Computed values

Within DFT (r2SCAN), YNi5B2 (space group Immm, #71) is found to have a DOS within ~0.4 eV of E_F of 0.505 states/eV per atom.